Simulation summary

Calculations on RhCoY<sub>3</sub> [#11] with r2SCAN meta-GGA yield a mean Bader charge (Y) of 1.41 e, a mean Bader charge (Co) of -1.47 e and a mean Bader charge (Rh) of -2.75 e. With r2SCAN meta-GGA, we obtain for VNbAg<sub>2</sub>S<sub>4</sub> [#187] a mean Bader charge (Ag) of 0.31 e, a mean Bader charge (Nb) of 1.53 e, a mean Bader charge (V) of 1.46 e and a mean Bader charge (S) of -0.90 e. With r2SCAN meta-GGA, we obtain for Co<sub>5</sub>Cr<sub>3</sub> [#65] a mean Bader charge (Cr) of 0.53 e and a mean Bader charge (Co) of -0.32 e. Calculations on Mn<sub>4</sub>MoV<sub>3</sub> [#47] with r2SCAN meta-GGA yield a mean Bader charge (V) of 0.61 e, a mean Bader charge (Mo) of -0.17 e and a mean Bader charge (Mn) of -0.41 e. Calculations on AgRh<sub>4</sub>Mg<sub>5</sub> [#123] with r2SCAN meta-GGA yield a mean Bader charge (Mg) of 1.58 e, a mean Bader charge (Rh) of -1.69 e and a mean Bader charge (Ag) of -1.13 e. With r2SCAN meta-GGA, we obtain for Ru2MoGe [P4/mmm] a mean Bader charge (Ru) of -0.53 e, a mean Bader charge (Mo) of 0.67 e and a mean Bader charge (Ge) of 0.38 e. With r2SCAN meta-GGA, we obtain for Fe<sub>7</sub>Mn<sub>2</sub>Hf<sub>3</sub> [#166] a mean Bader charge (Hf) of 1.42 e, a mean Bader charge (Mn) of -0.19 e and a mean Bader charge (Fe) of -0.55 e. With r2SCAN meta-GGA, we obtain for Cs2Pa3UO12 [R-3m] a mean Bader charge (Cs) of 0.93 e, a mean Bader charge (Pa) of 3.00 e, a mean Bader charge (U) of 3.03 e and a mean Bader charge (O) of -1.16 e. With r2SCAN meta-GGA, we obtain for Zn<sub>7</sub>Hf<sub>6</sub> [#166] a mean Bader charge (Hf) of 0.77 e and a mean Bader charge (Zn) of -0.66 e. Calculations on Ba<sub>2</sub>GeO<sub>4</sub> [#33] with r2SCAN meta-GGA yield a mean Bader charge (Ba) of 1.60 e, a mean Bader charge (Ge) of 2.35 e and a mean Bader charge (O) of -1.39 e. Calculations on Al<sub>2</sub>MnTa [#99] with r2SCAN meta-GGA yield a mean Bader charge (Ta) of 0.21 e, a mean Bader charge (Mn) of -1.22 e and a mean Bader charge (Al) of 0.50 e. Calculations on Ti6Mn5Ir [Immm] with r2SCAN meta-GGA yield a mean Bader charge (Ti) of 1.21 e, a mean Bader charge (Mn) of -0.98 e and a mean Bader charge (Ir) of -2.33 e. With r2SCAN+rVV10, we obtain for Ba2ZnBiSb [P21/m] a mean Bader charge (Ba) of 1.28 e, a mean Bader charge (Zn) of 0.08 e, a mean Bader charge (Bi) of -1.13 e and a mean Bader charge (Sb) of -1.52 e. Calculations on GaZn<sub>2</sub>Y<sub>8</sub> [#12] with r2SCAN meta-GGA yield a mean Bader charge (Y) of 1.00 e, a mean Bader charge (Zn) of -2.57 e and a mean Bader charge (Ga) of -2.84 e. With r2SCAN+U, we obtain for NbCr<sub>2</sub>Sr<sub>3</sub>O<sub>9</sub> [#164] a mean Bader charge (Sr) of 1.63 e, a mean Bader charge (Cr) of 2.00 e, a mean Bader charge (Nb) of 2.81 e and a mean Bader charge (O) of -1.30 e. With r2SCAN meta-GGA, we obtain for Li<sub>2</sub>Rb<sub>3</sub>F<sub>6</sub> [#69] a mean Bader charge (Rb) of 0.90 e, a mean Bader charge (Li) of 0.91 e and a mean Bader charge (F) of -0.75 e.